r2SCAN run on Ta6Mo5Co [Immm], (123) surface plane finished: surface energy = 2.86 J/m²
r2SCAN run on Fe8Co2Ga [C2/m], (101) surface plane finished: surface energy = 2.42 J/m²
r2SCAN run on dolomite-type MgSn(BO3)2 finished: shear modulus = 91 GPa, Young's modulus = 228 GPa
r2SCAN+U run on Cs3MoF6 [Fm-3m] finished: volume = 22.7 Å³ per atom
r2SCAN run on Sc4Pd2In5 [P2/m], (100) surface finished: work function = 4.37 eV
HSE06 run on Ra2IrO5 [Pnma] finished: theoretical least direct gap = 1.99 eV
r2SCAN run on PuNi2Ge2 [I4/mmm] finished: net moment = 0.00 μB per atom
r2SCAN+rVV10 run on NaBeAs [P63/mmc] finished: density = 3.21 g/cm³, energy above competing phases = -115 meV/atom, cohesive energy = 3.22 eV/atom [lab value: density 3.16 g/cm³ (Ni2In type, directly measured density)]
first-order quasi-harmonic phonons in HSE06 (with r2SCAN's k-mesh correction) run on LiAlTe2 [I-42d] finished: thermal expansion along b at 300 K by HSE06 = 19.0 10⁻⁶/K, thermal expansion along c at 300 K by HSE06 = -4.1 10⁻⁶/K, lowest thermal expansion in any direction at 300 K by HSE06 = -4.1 10⁻⁶/K, highest thermal expansion in any direction at 300 K by HSE06 = 19.0 10⁻⁶/K
r2SCAN run on SrPd [Pm-3m] finished: volume = 25.4 Å³ per atom
r2SCAN run on NdRu3B2 [P6/mmm] (remark: 4f levels left out) finished: theoretical band gap = 0.00 eV
spin-polarised G0W0@HSE06 (with PBEsol+U's spin-orbit coupling added) run on LiNi3O4 [C2/m], start: HSE06 finished: band gap by G0W0 from HSE06 with spin-orbit coupling = 1.97 eV, splitting of the conduction edge between the spins by G0W0 from HSE06 with spin-orbit coupling = 0.66 eV, margin from the conduction edge up to the lowest empty d level by G0W0 from HSE06 with spin-orbit coupling = 0.00 eV
r2SCAN run on Hf2Fe3Ir [P6_3/mmc] finished: energy of formation = -0.45 eV per atom
the Bethe-Salpeter equation for an X-ray absorption spectrum (on r2SCAN's bands) run on Sr3Ge2O7 [I4/mmm] (remark: at one of O's 3 sites) finished: cross-section at the first peak of the O K edge by the Bethe-Salpeter equation = 1.13 Mb
HSE06 run on Dy4MgS7 [Cm] (remark: 4f levels left out) finished: theoretical least direct gap = 2.17 eV
derived from AMSET without the carriers' screening of phonons (r2SCAN's bands fitted to HSE06's, with spin-orbit coupling), and from the phonons' Boltzmann equation (r2SCAN) run on zircon-type LuVO4 finished: peak figure of merit with electrons at 900 K for the lattice scaled from 300 K = 0.0876